{"formula": "amorphous Zr54Ti35La11 oxide", "xc": "r2SCAN with HSE06's shift", "remark": "a learned potential made the glass", "theoretical Tauc gap [eV]": 4.34, "refractive index at 633 nm": 2.225}
{"formula": "19.1Al2O3–35.5TiO2–32.9ZrO2–12.5La2O3 glass (mol%)", "xc": "r2SCAN with HSE06's shift", "remark": "a learned potential made the glass", "theoretical Tauc gap [eV]": 4.52, "refractive index at 633 nm": 2.081}
{"formula": "N43Si31H26 glass (mass density 2.112 g cm⁻³)", "xc": "r2SCAN+rVV10", "remark": "a learned potential made the glass", "Young's modulus [GPa]": 99.8, "mean bond length [Å]": 1.758, "formation energy [eV/atom]": -0.789, "pressure [GPa]": -1.5}
{"formula": "74.2TiO2–18.2Al2O3–7.5Ta2O5 glass (mol%)", "xc": "r2SCAN+rVV10", "remark": "a learned potential made the glass", "density [g/cm³]": 4.323, "Young's modulus [GPa]": 124, "mean coordination of the cations": 5.30, "mean bond length [Å]": 1.908, "formation energy [eV/atom]": -3.23}
{"formula": "22Al2O3–35.4ZrO2–22HfO2–20.7SiO2 glass (mol%)", "xc": "r2SCAN", "remark": "a learned potential made the glass", "static dielectric constant": 12.4}
{"formula": "71SnO2–20In2O3–9Ga2O3 glass (mol%)", "xc": "r2SCAN", "remark": "a learned potential made the glass", "static dielectric constant": 14.0}
{"formula": "78.1SiO2–17.7ZrO2–4.2B2O3 glass (mol%)", "xc": "r2SCAN with HSE06's shift", "remark": "a learned potential made the glass", "theoretical Tauc gap [eV]": 6.04, "refractive index at 633 nm": 1.560}
{"formula": "amorphous In44Ga34Sn22 oxide", "xc": "r2SCAN with HSE06's shift", "remark": "a learned potential made the glass", "refractive index at 633 nm": 2.047}
{"formula": "Si0.59Sr0.33Ca0.08O0.651N0.626 glass", "xc": "r2SCAN+rVV10", "remark": "a learned potential made the glass", "density [g/cm³]": 3.475, "Young's modulus [GPa]": 92.1, "mean coordination of the cations": 5.01, "mean bond length [Å]": 2.182, "formation energy [eV/atom]": -2.21}
{"formula": "50.4Al2O3–27.1HfO2–22.6ZrO2 glass (mol%)", "xc": "r2SCAN with HSE06's shift", "remark": "a learned potential made the glass", "theoretical Tauc gap [eV]": 5.70, "refractive index at 633 nm": 1.852}
{"formula": "66SiO2–34CaO glass (mol%)", "xc": "r2SCAN with HSE06's shift", "remark": "a learned potential made the glass", "theoretical Tauc gap [eV]": 6.46, "refractive index at 633 nm": 1.584}
{"formula": "Ge22Sb21As18Te39 glass", "xc": "r2SCAN+rVV10", "remark": "a learned potential made the glass", "density [g/cm³]": 5.552, "Young's modulus [GPa]": 26.2, "mean coordination": 2.90, "mean bond length [Å]": 2.704, "formation energy [eV/atom]": 0.0654}